compound, case, theory, remark, "energy difference from the wurtzite phase, E − E_wurtzite [meV per formula unit]"
In-doped rocksalt Al0.75Sc0.25N with 12.5% of the cation sites substituted, "zero stress, one Al30Sc12In6N48 special quasirandom structure (SQS)", r²SCAN+rVV10, this method missed its lab check, 232.5
planar-constrained hexagonal h-GaN with 4.17% of the cations replaced by Mg and 4.17% by Hf, "zero stress, one Ga44Mg2Hf2N48 special quasirandom structure (SQS)", DFT (LDA), not checked against measurements, 411.2
nonpolar layered hexagonal AlN with its layers held flat and zinc substituting for 2.08% of the cations and oxygen for 2.08% of the anions, "zero stress, one Al47ZnN47O special quasirandom structure (SQS)", DFT (LDA), not checked against measurements, 184.3
cubic zinc-blende AlN with 16.7% of the cations substituted by Sc, "zero stress, one Al40Sc8N48 special quasirandom structure (SQS)", DFT (LDA), not checked against measurements, 62.7
rock salt AlN with Sc on 37.5% of the cation sites, "stress-free, one quasi-random Al30Sc18N48 cell", DFT-PBEsol, the same calculation in r2SCAN+rVV10 missed its lab check, 2.8
"B-doped layered hexagonal GaN (25% of cation sites, layers held flat)", "zero stress, one Ga36B12N48 special quasirandom structure (SQS)", DFT (LDA), not checked against measurements, 375.4
Sc-doped rocksalt GaN with 50% of the cation sites substituted, "zero stress, one Ga24Sc24N48 special quasirandom structure (SQS)", r²SCAN+rVV10, this method missed its lab check, 66.2
"Y-doped layered hexagonal Al0.75Sc0.25N (8.33% of cation sites, layers held flat)", "zero stress, one Al32Sc12Y4N48 special quasirandom structure (SQS)", r²SCAN+rVV10, not checked against measurements, 123.3
Si-doped rocksalt Al0.67Sc0.33N with Si on 12.5% of cation sites and charge-compensating cation vacancies on 4.17%, "zero stress, one Al24Sc16Si6N48 special quasirandom structure (SQS)", DFT-PBEsol, the same calculation in r2SCAN+rVV10 missed its lab check, 80.6
rock salt Al0.75Sc0.25N with In on 4.17% of the cation sites, "stress-free, one quasi-random Al34Sc12In2N48 cell", r²SCAN+rVV10, this method missed its lab check, 199.2
zinc blende GaN with Sc on 41.7% of the cation sites, "stress-free, one quasi-random Ga28Sc20N48 cell", HSE06 on r²SCAN+rVV10 geometries, not checked against measurements, 37.3
"Ga-doped layered hexagonal Al0.83Sc0.17N (33.3% of cation sites, layers held flat)", "zero stress, one Al24Ga16Sc8N48 special quasirandom structure (SQS)", DFT-PBEsol, not checked against measurements, 216.1
"La-doped layered hexagonal AlN (4.17% of cation sites, layers held flat)", "zero stress, one Al46La2N48 special quasirandom structure (SQS)", HSE06 on r²SCAN+rVV10 geometries, not checked against measurements, 262.3
rock salt GaN with Li on 2.08% of the cation sites and Zr on 4.17% of the cation sites, "stress-free, one quasi-random Ga45Zr2LiN48 cell", DFT (LDA), the same calculation in r2SCAN+rVV10 missed its lab check, 752.9
"B-doped layered hexagonal Al0.67Sc0.33N (16.7% of cation sites, layers held flat)", "zero stress, one Al24Sc16B8N48 special quasirandom structure (SQS)", DFT (LDA), not checked against measurements, 167.7
"Mg/V co-doped zinc-blende AlN (4.17% Mg and 2.08% V, as fractions of cation sites)", "zero stress, one Al45Mg2VN48 special quasirandom structure (SQS)", DFT (LDA), not checked against measurements, 56.2